Computed values

r2SCAN+rVV10 predicts that cubic ThO<sub>2</sub> (110) on an orthorhombic LiC (011) substrate has a work of separation of 1.29 J m⁻², a minimum atom–atom distance between film and substrate of 1.79 Å and a potential step due to the interface dipole of -0.749 eV.
r2SCAN+rVV10 gives the Tl (0001)/Sr-terminated SrSnO<sub>3</sub> (010) interface (remark: this method failed a lab check: a work of adhesion's change between two substrates) a work of separation of 0.620 J m⁻², a metal–substrate work of adhesion W<sub>a</sub> (not exceeding 2σ_metal) of 0.623 J m⁻² and a wetting angle of 70.8 deg.
r2SCAN+rVV10 predicts that I4/mmm Ba2ZrO4(001) on Fm-3m MgO(100) has a work of separation of 0.809 J m⁻², a minimum atom–atom distance between film and substrate of 2.15 Å and a potential step due to the interface dipole of -1.68 eV.
r2SCAN+rVV10 gives tetragonal Ca<sub>3</sub>BN<sub>3</sub> (100) on a TiO<sub>2</sub> (110) [P4<sub>2</sub>/mnm] substrate a work of separation of 2.02 J m⁻², a minimum atom–atom distance between film and substrate of 1.73 Å and a potential step due to the interface dipole of -3.15 eV.
r2SCAN+rVV10 predicts that InSe (0001) [P-6m2] on a high-temperature BaSiO<sub>3</sub> (001) substrate has a work of separation of 0.280 J m⁻², a minimum atom–atom distance between film and substrate of 3.19 Å and a potential step due to the interface dipole of 0.441 eV.
r2SCAN+rVV10 gives orthorhombic WP<sub>2</sub> (010) on an orthorhombic BaAg<sub>2</sub> (011) substrate a work of separation of 1.30 J m⁻², a minimum atom–atom distance between film and substrate of 2.57 Å and a contact potential difference of 2.66 eV.
r2SCAN+rVV10 gives SiC (110) [F-43m] on an orthorhombic LaRhO<sub>3</sub> (100) substrate a work of separation of 4.09 J m⁻², a minimum atom–atom distance between film and substrate of 1.64 Å and a potential step due to the interface dipole of 1.07 eV.
r2SCAN+rVV10 predicts that trigonal Sb<sub>2</sub>Te (0001) on a body-centered cubic W (110) substrate, coincidence cell 4 has a work of separation of 1.83 J m⁻², a minimum atom–atom distance between film and substrate of 2.68 Å and a contact potential difference of -0.596 eV.
r2SCAN+rVV10 gives orthorhombic InS (100) on a cubic SrZrO<sub>3</sub> (100) substrate a work of separation of 0.288 J m⁻², a minimum atom–atom distance between film and substrate of 3.06 Å and a potential step due to the interface dipole of 0.721 eV.
r2SCAN+rVV10 gives P63/mmc Re(10-10) on C2/c Li3TaO4(001) (remark: this method failed a lab check: work of separation) a work of separation of 1.47 J m⁻².
r2SCAN+rVV10 gives rhombohedral KLuS<sub>2</sub> (10-14) on a rhombohedral RbLuS<sub>2</sub> (10-14) substrate a work of separation of 1.09 J m⁻², a minimum atom–atom distance between film and substrate of 2.69 Å and a potential step due to the interface dipole of 0.192 eV.
r2SCAN+rVV10 gives Pnma TiSi(210) on Fd-3m Lu2Ti2O7(100) (remark: this method failed a lab check: work of separation) a work of separation of 1.19 J m⁻².
r2SCAN+rVV10 predicts that cubic Mg<sub>2</sub>Si (111) on a cubic GaAs (111)B substrate, coincidence cell 2 has a work of separation of 1.18 J m⁻², a minimum atom–atom distance between film and substrate of 2.60 Å and a potential step due to the interface dipole of -1.73 eV.
r2SCAN+rVV10 gives 3C-Ag (111) on a tetragonal CuAlSe<sub>2</sub> (103) substrate (remark: this method failed a lab check: work of separation) a work of separation of 1.03 J m⁻².
r2SCAN+rVV10 gives body-centered cubic Ta (110) on an α-BaCu<sub>2</sub>Se<sub>2</sub> (100) substrate (remark: this method failed a lab check: work of separation) a work of separation of 3.16 J m⁻².
r2SCAN+rVV10 gives tetragonal Ba<sub>3</sub>In<sub>2</sub>O<sub>6</sub> (001) on a trigonal BaMg<sub>2</sub>P<sub>2</sub> (10-11) substrate a work of separation of 1.23 J m⁻², a minimum atom–atom distance between film and substrate of 1.95 Å and a potential step due to the interface dipole of -0.532 eV.
r2SCAN+rVV10 predicts that cubic PbS (100) on an α-SrBr<sub>2</sub> (001) substrate has a work of separation of 0.290 J m⁻², a minimum atom–atom distance between film and substrate of 3.08 Å and a potential step due to the interface dipole of -0.401 eV.
r2SCAN+rVV10 gives P-4m2 CdZnTe2(100) [zincblende (110)] on F-43m GaAs(110) a work of separation of 0.467 J m⁻², a minimum atom–atom distance between film and substrate of 2.41 Å and a potential step due to the interface dipole of -0.0103 eV.
r2SCAN+rVV10 predicts that t-ZrO<sub>2</sub> (100) on a monoclinic ZrS<sub>3</sub> (001) substrate has a work of separation of 0.594 J m⁻², a minimum atom–atom distance between film and substrate of 2.92 Å and a potential step due to the interface dipole of 0.620 eV.
r2SCAN+rVV10 gives P63mc MoN(10-10) on Pnma SrZrO3(010), fit 2 (remark: this method failed a lab check: work of separation) a work of separation of 2.08 J m⁻².
r2SCAN+rVV10 predicts that tetragonal MoSi<sub>2</sub> (110) on a cubic ZnSe (110) substrate (remark: this method failed a lab check: work of separation) has a work of separation of 0.977 J m⁻².
r2SCAN+rVV10 predicts that hexagonal Mo<sub>2</sub>GaC (0001) on a monoclinic B<sub>4</sub>C (010) substrate (remark: this method failed a lab check: work of separation) has a work of separation of 4.44 J m⁻².
r2SCAN+rVV10 predicts that full-Heusler Co<sub>2</sub>FeAl (111) on a trigonal La<sub>2</sub>O<sub>3</sub> (01-11) substrate, coincidence cell 2 (remark: this method failed a lab check: work of separation) has a work of separation of 1.64 J m⁻².
r2SCAN+rVV10 gives face-centered cubic Pt (110) on a cubic SrPd<sub>2</sub> (110) substrate, coincidence cell 3 a work of separation of 3.90 J m⁻², a minimum atom–atom distance between film and substrate of 2.70 Å and a contact potential difference of 1.62 eV.
r2SCAN+rVV10 gives rhombohedral Bi<sub>2</sub>Te<sub>2</sub>S (0001) on an orthorhombic GeS (100) substrate a work of separation of 0.315 J m⁻², a minimum atom–atom distance between film and substrate of 3.63 Å and a potential step due to the interface dipole of -0.0350 eV.
r2SCAN+rVV10 predicts that C2/c SrGeO3(11-1) on Pnma GeSe(001), fit 2 has a work of separation of 0.482 J m⁻², a minimum atom–atom distance between film and substrate of 1.96 Å and a potential step due to the interface dipole of -0.233 eV.
r2SCAN+rVV10 gives orthorhombic YSi (111) on an orthorhombic Bi<sub>2</sub>TeO<sub>5</sub> (100) substrate, coincidence cell 2 (remark: this method failed a lab check: work of separation) a work of separation of 1.55 J m⁻².
r2SCAN+rVV10 gives P63/mmc C(0001) on Fm-3m TaN(100) a work of separation of 0.634 J m⁻², a minimum atom–atom distance between film and substrate of 2.87 Å and a contact potential difference of 1.27 eV.
r2SCAN+rVV10 predicts that rhombohedral RbTbS<sub>2</sub> (10-14) on a cubic Mg<sub>2</sub>Si (110) substrate, coincidence cell 2 has a work of separation of 0.817 J m⁻², a minimum atom–atom distance between film and substrate of 2.55 Å and a potential step due to the interface dipole of -1.47 eV.
r2SCAN+rVV10 predicts that Fm-3m Cu(100) on Imm2 SrSi6N8(010) (remark: this method failed a lab check: work of separation) has a work of separation of 2.03 J m⁻².
r2SCAN+rVV10 gives the Ta (110)/Ta<sub>2</sub>C (0001) interface a work of separation of 5.80 J m⁻², a metal–substrate work of adhesion W<sub>a</sub> (not exceeding 2σ_metal) of 5.72 J m⁻², a wetting angle of 0 deg and an interfacial distance of 2.43 Å.
r2SCAN+rVV10 gives cubic perovskite RbGeI<sub>3</sub> (110) on a hexagonal WSe<sub>2</sub> (0001) substrate a work of separation of 0.158 J m⁻², a minimum atom–atom distance between film and substrate of 3.66 Å and a potential step due to the interface dipole of -0.0763 eV.